{"formula": "amorphous indium gallium oxide with an atomic In:Ga ratio of 1:5", "case": "In atom (neighbours O at 2.06, 2.12, 2.16, 2.17, 2.27 and 2.36 Å; nearest metal Ga at 3.06 Å; 4.3 Å from the defect) at an O vacancy holding one H (charge 0; as H on metal; the missing O was bonded to 1 In and 2 Ga; nearest metals Ga at 1.8 Å, In at 2.1 Å, Ga at 2.7 Å, Ga at 3.5 Å and Ga at 3.6 Å)", "xc": "DFT-r2SCAN", "remark": "a learned potential made the glass; it may ionize in a larger cell; this form is never the stable one in HSE06", "s contribution to the local spin moment in the PAW sphere [electrons]": 0.005, "p-orbital spin population in the atom's PAW sphere [electrons]": 0.001, "atomic d spin population ρ_d within the PAW radius [electrons]": 0.000}
{"formula": "amorphous In-Ga-Zn-O (In:Ga:Zn = 1:2:1)", "case": "O atom (neighbours Ga at 1.84 Å (which has 3 O), Zn at 1.91 Å (4 O), Zn at 1.92 Å (4 O); 3.19 Å from the defect) at an O vacancy (charge +1; the missing O was bonded to 1 In and 2 Ga; nearest metals Ga at 1.7 Å, In at 2.7 Å, Ga at 2.9 Å, Ga at 3.0 Å and Zn at 3.1 Å)", "xc": "HSE06 on r²SCAN geometries", "remark": "a learned potential made the glass; this form is never the stable one in HSE06", "s contribution to the local spin moment in the PAW sphere [electrons]": 0.005, "p-orbital spin population in the atom's PAW sphere [electrons]": 0.048}
{"formula": "amorphous In-Ga-Zn-O (In:Ga:Zn = 1:1:2)", "case": "H atom (neighbours Ga at 1.66 Å (which has 4 O), In at 2.17 Å (4 O); nearest O at 2.38 and 2.51 Å) at an O vacancy holding one H (charge 0; as H on metal; the missing O was bonded to 2 Ga and 1 Zn; nearest metals Ga at 1.9 Å, Zn at 2.5 Å, Ga at 2.7 Å, Zn at 3.1 Å and Zn at 3.2 Å)", "xc": "DFT-r2SCAN", "remark": "a learned potential made the glass; this form is never the stable one in HSE06", "s contribution to the local spin moment in the PAW sphere [electrons]": 0.004}
{"formula": "amorphous In-Ga-Zn-O (In:Ga:Zn = 3:2:1)", "case": "O atom (neighbours In at 2.11 Å (which has 6 O), In at 2.15 Å (5 O), In at 2.19 Å (6 O), Zn at 2.20 Å (5 O); 3.28 Å from the defect) at an O vacancy (charge +1; the missing O was bonded to 2 In and 2 Ga; nearest metals In at 2.1 Å, Ga at 2.3 Å, In at 2.3 Å, Ga at 2.4 Å and In at 3.0 Å)", "xc": "LAK on r²SCAN geometries", "remark": "a learned potential made the glass; it may ionize in a larger cell; this form is never the stable one in HSE06", "s contribution to the local spin moment in the PAW sphere [electrons]": 0.007, "p-orbital spin population in the atom's PAW sphere [electrons]": 0.038}